Calculated properties

LAK on r²SCAN geometries run on amorphous In-Ga-Zn oxide (In:Ga:Zn = 3:1:2), H atom (neighbours Zn at 1.78 Å (which has 4 O), In at 1.96 Å (5 O), In at 2.10 Å (5 O); nearest O at 2.61 and 2.68 Å) at an O vacancy holding one H (charge +1; as H on metal; the missing O was bonded to 2 In, 1 Ga and 1 Zn; nearest metals Zn at 1.8 Å, In at 2.0 Å, In at 2.1 Å, Ga at 2.8 Å and Ga at 3.5 Å) (remark: such values missed their lab check, which had only other elements; a learned potential made the glass; the sign means little, as η is near 1) finished: ²H quadrupolar coupling constant (C_Q) = -0.040 MHz, EFG tensor asymmetry = 0.99
LAK on r²SCAN geometries run on amorphous In-Zn-O with In:Zn = 1:5, H atom (of a hydroxyl; nearest O at 1.022 and 1.54 Å; its O has Zn at 2.00 Å (which has 5 O), Zn at 2.00 Å (4 O), Zn at 2.02 Å (4 O)) at interstitial H (charge +1; as a hydroxyl; nearest metals Zn at 2.4 Å, Zn at 2.4 Å, Zn at 2.4 Å, Zn at 2.5 Å and Zn at 2.5 Å) (remark: such values missed their lab check, which had only other elements; a learned potential made the glass) finished: ²H quadrupolar coupling constant (C_Q) = 0.138 MHz, EFG tensor asymmetry = 0.04
r2SCAN run on amorphous InGaZnO₄ (a-InGaZnO₄), H atom (neighbours Ga at 1.59 Å (which has 3 O), Ga at 1.82 Å (4 O); nearest O at 2.44 and 2.50 Å; H at 2.21 Å) at an O vacancy holding two H (charge 0; as two H on metals; the missing O was bonded to 1 In and 2 Ga; nearest metals Ga at 2.0 Å, Ga at 2.0 Å, In at 2.4 Å, Zn at 2.9 Å and Zn at 3.0 Å) (remark: such values missed their lab check, which had only other elements; a learned potential made the glass) finished: ²H quadrupolar coupling constant (C_Q) = 0.091 MHz, EFG tensor asymmetry = 0.12
HSE06 on r²SCAN geometries run on amorphous In-Ga-Zn-O (In:Ga:Zn = 2:1:1), H atom (of a hydroxyl; nearest O at 0.976 and 2.07 Å; its O has In at 2.14 Å (which has 5 O), In at 2.35 Å (6 O), In at 2.41 Å (6 O)) at interstitial H (charge -1; as a hydroxyl; nearest metals In at 2.4 Å, In at 2.6 Å, Zn at 2.6 Å, In at 2.6 Å and In at 3.3 Å) (remark: such values missed their lab check, which had only other elements; a learned potential made the glass; it may ionize in a larger cell; metals trap two of the electrons, and in HSE06 such forms are almost never as stable as charge +1) finished: ²H quadrupolar coupling constant (C_Q) = 0.267 MHz, EFG tensor asymmetry = 0.01
HSE06 on r²SCAN geometries run on amorphous In-Ga-O with In:Ga = 3:1, H atom (neighbours In at 1.92 Å (which has 4 O), In at 2.02 Å (5 O); nearest O at 2.69 and 2.95 Å) at an O vacancy holding one H (charge +1; as H on metal; the missing O was bonded to 3 In and 1 Ga; nearest metals In at 2.1 Å, In at 2.4 Å, In at 2.5 Å, Ga at 3.2 Å and Ga at 3.4 Å) (remark: such values missed their lab check, which had only other elements; a learned potential made the glass; includes a lasting rearrangement of the glass; the sign means little, as η is near 1) finished: ²H quadrupolar coupling constant (C_Q) = -0.032 MHz, EFG tensor asymmetry = 0.89
LAK on r²SCAN geometries run on amorphous In-Ga-Zn-O (In:Ga:Zn = 1:3:6), H atom (neighbours In at 2.04 Å (which has 5 O), In at 2.05 Å (5 O); nearest O at 2.49 and 2.53 Å) at an O vacancy holding one H (charge +1; as H on metal; the missing O was bonded to 2 In, 1 Ga and 1 Zn; nearest metals In at 1.8 Å, Zn at 2.2 Å, Ga at 2.2 Å, In at 2.5 Å and Zn at 3.4 Å) (remark: such values missed their lab check, which had only other elements; a learned potential made the glass; includes a lasting rearrangement of the glass; the sign means little, as η is near 1) finished: ²H quadrupolar coupling constant (C_Q) = 0.027 MHz, EFG tensor asymmetry = 0.89
LAK on r²SCAN geometries run on amorphous In₂O₃ (a-In₂O₃), H atom (neighbours In at 1.88 Å (which has 4 O), In at 2.10 Å (5 O); nearest O at 2.70 and 2.72 Å) at an O vacancy holding two H (charge +2; as one H on metal and a hydroxyl; the missing O was bonded to 4 In; nearest metals In at 2.1 Å, In at 2.5 Å, In at 2.8 Å, In at 2.9 Å and In at 3.5 Å) (remark: such values missed their lab check, which had only other elements; a learned potential made the glass) finished: ²H quadrupolar coupling constant (C_Q) = 0.035 MHz, EFG tensor asymmetry = 0.72
LAK on r²SCAN geometries run on amorphous In-Zn-O with In:Zn = 1:2, H atom (neighbours Zn at 1.76 Å (which has 3 O), In at 1.92 Å (4 O), Zn at 1.94 Å (4 O); nearest O at 2.58 and 2.70 Å) at an O vacancy holding one H (charge +1; as H on metal; the missing O was bonded to 1 In and 2 Zn; nearest metals Zn at 1.9 Å, In at 2.0 Å, Zn at 2.0 Å, In at 3.2 Å and Zn at 3.3 Å) (remark: such values missed their lab check, which had only other elements; a learned potential made the glass) finished: ²H quadrupolar coupling constant (C_Q) = -0.043 MHz, EFG tensor asymmetry = 0.80
LAK on r²SCAN geometries run on amorphous In-Ga-Zn-O (In:Ga:Zn = 4:1:1), H atom (of a hydroxyl; nearest O at 0.980 and 2.68 Å; its O has In at 2.18 Å (which has 6 O), In at 2.21 Å (6 O)) at interstitial H (charge -1; as a hydroxyl; nearest metals In at 2.3 Å, Zn at 2.4 Å, In at 2.6 Å, In at 2.7 Å and In at 3.4 Å) (remark: such values missed their lab check, which had only other elements; a learned potential made the glass; it may ionize in a larger cell; metals trap two of the electrons, and in HSE06 such forms are almost never as stable as charge +1; includes a lasting rearrangement of the glass) finished: ²H quadrupolar coupling constant (C_Q) = 0.256 MHz, EFG tensor asymmetry = 0.04
r2SCAN run on amorphous In-Ga-Zn-O (In:Ga:Zn = 5:1:3), H atom (neighbours In at 1.82 Å (which has 5 O), Zn at 1.99 Å (4 O); nearest O at 2.64 and 2.67 Å) at an O vacancy holding two H (charge 0; as two H on metals; the missing O was bonded to 2 In and 1 Zn; nearest metals In at 2.1 Å, In at 2.1 Å, Zn at 2.2 Å, In at 3.2 Å and Zn at 3.2 Å) (remark: such values missed their lab check, which had only other elements; a learned potential made the glass) finished: ²H quadrupolar coupling constant (C_Q) = 0.052 MHz, EFG tensor asymmetry = 0.19
LAK on r²SCAN geometries run on amorphous In-Ga-Zn-O (In:Ga:Zn = 3:2:1), H atom (neighbours In at 1.93 Å (which has 5 O), In at 1.97 Å (5 O); nearest O at 2.66 and 2.67 Å) at an O vacancy holding one H (charge +1; as H on metal; the missing O was bonded to 2 In and 2 Ga; nearest metals Ga at 2.1 Å, In at 2.2 Å, In at 2.2 Å, Ga at 2.4 Å and In at 3.5 Å) (remark: such values missed their lab check, which had only other elements; a learned potential made the glass; the sign means little, as η is near 1) finished: ²H quadrupolar coupling constant (C_Q) = 0.032 MHz, EFG tensor asymmetry = 0.90
HSE06 on r²SCAN geometries run on amorphous In-Ga-Zn oxide (In:Ga:Zn = 1:2:1), H atom (neighbours Zn at 1.59 Å (which has 3 O), Ga at 1.79 Å (4 O); nearest O at 2.53 and 2.55 Å) at interstitial H (charge -1; as H on metal; nearest metals Zn at 1.6 Å, Ga at 1.8 Å, In at 3.1 Å, Ga at 3.2 Å and Ga at 3.2 Å) (remark: such values missed their lab check, which had only other elements; a learned potential made the glass; usually not the lowest form at this charge) finished: ²H quadrupolar coupling constant (C_Q) = 0.072 MHz, EFG tensor asymmetry = 0.40
r2SCAN run on amorphous In-Ga-Zn-O (In:Ga:Zn = 1:3:2), H atom (neighbours Ga at 1.71 Å (which has 4 O), In at 2.00 Å (4 O); nearest O at 2.52 and 2.66 Å) at an O vacancy holding one H (charge +1; as H on metal; the missing O was bonded to 1 In and 2 Ga; nearest metals Ga at 1.8 Å, In at 2.1 Å, Ga at 2.8 Å, Ga at 3.2 Å and Ga at 3.2 Å) (remark: such values missed their lab check, which had only other elements; a learned potential made the glass) finished: ²H quadrupolar coupling constant (C_Q) = 0.042 MHz, EFG tensor asymmetry = 0.63
HSE06 on r²SCAN geometries run on amorphous In-Ga-Zn-O (In:Ga:Zn = 3:1:1), H atom (neighbours Zn at 1.68 Å (which has 3 O), In at 1.83 Å (5 O); nearest O at 2.66 and 2.77 Å) at an O vacancy holding one H (charge -1; as H on metal; the missing O was bonded to 3 In; nearest metals In at 1.8 Å, In at 2.0 Å, In at 2.5 Å, Zn at 2.6 Å and In at 3.6 Å) (remark: such values missed their lab check, which had only other elements; a learned potential made the glass; metals trap two of the electrons, and in HSE06 such forms are almost never as stable as charge +1) finished: ²H quadrupolar coupling constant (C_Q) = 0.079 MHz, EFG tensor asymmetry = 0.15
HSE06 on r²SCAN geometries run on amorphous In-Ga-Zn-O (In:Ga:Zn = 2:2:1), H atom (neighbours Ga at 1.57 Å (which has 3 O); nearest O at 2.74 and 2.78 Å) at interstitial H (charge -1; as H on metal; nearest metals Ga at 1.6 Å, Ga at 2.4 Å, Zn at 2.5 Å, Zn at 3.0 Å and In at 3.5 Å) (remark: such values missed their lab check, which had only other elements; a learned potential made the glass; usually not the lowest form at this charge; includes a lasting rearrangement of the glass) finished: ²H quadrupolar coupling constant (C_Q) = 0.074 MHz, EFG tensor asymmetry = 0.08
r2SCAN run on amorphous In-Zn-O with In:Zn = 5:1, H atom (of a hydroxyl; nearest O at 0.995 and 1.74 Å; its O has In at 2.20 Å (which has 6 O), In at 2.23 Å (6 O), In at 2.29 Å (6 O)) at interstitial H (charge +1; as a hydroxyl; nearest metals In at 2.6 Å, In at 2.7 Å, In at 2.7 Å, In at 2.8 Å and In at 3.0 Å) (remark: such values missed their lab check, which had only other elements; a learned potential made the glass) finished: ²H quadrupolar coupling constant (C_Q) = 0.205 MHz, EFG tensor asymmetry = 0.04
r2SCAN run on amorphous In-Ga-Zn-O (In:Ga:Zn = 4:2:3), H atom (neighbours In at 1.74 Å (which has 4 O), In at 2.38 Å (6 O); nearest O at 2.38 and 2.73 Å) at interstitial H (charge -1; as H on metal; nearest metals In at 1.7 Å, In at 2.4 Å, In at 3.1 Å, Zn at 3.3 Å and Zn at 3.6 Å) (remark: such values missed their lab check, which had only other elements; a learned potential made the glass; usually not the lowest form at this charge) finished: ²H quadrupolar coupling constant (C_Q) = 0.055 MHz, EFG tensor asymmetry = 0.25